Computed values

[HSE06] In3Al2Ga2SbAs6 (Cm): average electron effective mass = 0.06 m0